Calculated properties

compound & symmetry & system & method & remark & result & experimental value \\
\hline
SnSSe & - & 2D slab & DFT (PBEsol) & doubtful & ionization energy 6.1 eV & - \\
1T-PtTe2 & - & (10-10) surface, thickness t = 7.0 Å & DFT-LDA & doubtful: it includes the strain energy of another functional's geometry & surface formation energy 0.6 J m⁻² & - \\
orthorhombic ReMo2WS8 & Pmm2 & neutral H interstitial, 24-site supercell, all Δμ = 0 relative to the elemental phases & vdW-DF-C09 & doubtful: it includes the strain energy of another functional's geometry & energy of formation 1.3 eV & - \\
monoclinic Ti2TaSe6 & C2/m & - & r²SCAN+SOC & doubtful: it includes the strain energy of another functional's geometry & formation energy -1.2 eV per atom & - \\
W4Mo & Fmmm & (010) surface, 6.7 Å film & optB88-vdW & - & electronic DOS in a window of about ±0.2 eV centered on the Fermi energy 0.938 states/eV per atom & - \\
LaYO3 & P3m1 & (11-20) surface, 5.7 Å film & DFT (PBEsol) & - & ionization energy 3.9 eV & - \\
orthorhombic In2AlSc3Y2N8 & Pmm2 & - & PET-OMat-S (machine-learned potential) & - & highest phonon frequency at q = 0 for the cell used in the calculation 644.6 cm⁻¹ & - \\
orthorhombic PdPtGeSi & Pmc21 & (010) surface, thickness t = 12.2 Å & MS2 & - & electronic DOS in a window of about ±0.2 eV centered on the Fermi energy 0.377 states/eV per atom & - \\
L10 FeNi & P4/mmm & (110) surface, 3.5 Å film & DFT (PBEsol) & - & E_vac − EF 4.7 eV & - \\
rock-salt ZrN & Fm-3m & neutral O interstitial, 32-atom cell, Zr-rich & DFT (PBEsol) & - & energy of formation -0.2 eV & - \\
trigonal ordered Cd0.5Mg0.5Te & P3m1 & - & r2SCAN meta-GGA & - & mean atomic volume 35 A^3/atom & - \\
Sn3SiO8 & Cmmm & - & PBE0@PBE & - & theoretical largest gap near EF 3.585 eV; theoretical energy of the lowest unoccupied state relative to the highest occupied state 3.585 eV & - \\
monoclinic Bi2In2Ni3 & C2/m & (110) surface, thickness t = 11.9 Å & DFT (PBE) & - & electronic DOS in a window of about ±0.2 eV centered on the Fermi energy 0.576 states/eV per atom & - \\
monoclinic NbTaO5 & Cm & (010) surface, thickness t = 9.6 Å & PET-OMat-S (machine-learned potential) & - & surface formation energy 0.7 J m⁻² & - \\
4H-ZnS & - & As substitutional on S (site 1 of 2), on 1 of 16 sublattice sites & HSE03 & - & theoretical largest gap near EF 2.435 eV; theoretical energy of the lowest unoccupied state relative to the highest occupied state 0.000 eV & undoped ZnS (4H, P63mc): band gap 3.85 eV \\
wurtzite HgSe & - & (11-20) surface, thickness t = 8.9 Å & SCAN & doubtful: it includes the strain energy of another functional's geometry & surface formation energy 0.1 J m⁻² & - \\